First-principles data

Formula  Space group  Functional  Result
Pd5GaBi  P4/mmm  r2SCAN meta-GGA  electric field gradient V_zz at Ga -1.21 ×10²¹ V/m²; EFG asymmetry parameter η at the Ga site 0.00; size of the Ga NMR quadrupolar coupling C_Q 5.02 MHz; frequency of the uppermost Ga NQR line 2.51 MHz; electric field gradient V_zz at Bi -26.8 ×10²¹ V/m²; EFG asymmetry parameter η at the Bi site 0.00
La4Cu3Bi8  P-4m2  r2SCAN+rVV10  plasma frequency 4.21 eV; rms band velocity at the Fermi level 7.26 ×10⁵ m/s; ρ_0λ product 23.6 ×10⁻¹⁶ Ω m²; min. plasma freq. 1.26 eV; ω_p,max 5.08 eV; best-axis ρλ 16.5 ×10⁻¹⁶ Ω m²